- Al3GaPSb3 [Amm2]: PET-OMAD-S (machine-learned potential) v_L (polycrystal) 4.684 km/s, polycrystalline transverse sound velocity 2.578 km/s, elastic Debye temperature θ_D 286.3 K
- orthorhombic tridymite (SiO2) [C2221], (110) surface, 4.4 Å film: PBE ionization potential 8.32 eV [experimental value: SiO2 (amorphous): ionisation energy = 9.4 eV]
- zirconium titanium silicide ZrTiSi2 [Pmn21], (1 0 0) slab, slab thickness = 3.7 Å: PBEsol work function Φ 4.08 eV
- TaN [P63/mmc], (10-10) surface, 5.1 Å film: PBE electronic density of states near the Fermi level (within about 0.2 eV) 0.613 states/eV per atom
- GeSiO4 [Pmn21], (0 1 0) slab, slab thickness = 8.7 Å: rev-vdW-DF2 calculated electronic band gap 3.16 eV
- Hf2S2SeTe [P3m1], Cl at the Te position, 1 in every 4 substituted: r2SCAN+D3(BJ) electronic density of states near the Fermi level (within about 0.4 eV) 0.276 states/eV per atom
- Zn3SeTe2 [P3m1]: PBEsol lowest zone-center optical phonon frequency (negative if imaginary) 36.67 1/cm
- CsTlClI [P4mm], (110) surface, 14.1 Å film: PBEsol ionization potential 4.96 eV
- Sb4SeTe5 [Cm]: PET-OMat-S (machine-learned potential) formation enthalpy -0.15 eV per atom
- platinum nickel silicide Pt3NiSi4 [Pm], neutral interstitial Ni, 32 atoms/cell: PBEsol maximum host-atom displacement Δr_max 0.306 Å
- Mo2Ti2CN3 [Imm2], (1 0 0) slab, slab thickness = 7.2 Å: LDA calculated electronic band gap 0.00 eV
- indium aluminum antimonide InAl4Sb5 [Imm2], (1 0 0) slab, slab thickness = 8.9 Å: HSE06 calculated electronic band gap 1.41 eV